DFT results

1. Ag2MgFe2S5 (Cm), transition: Néel: r²SCAN fit to orders, Monte Carlo Néel temperature by the fit to orders 822 K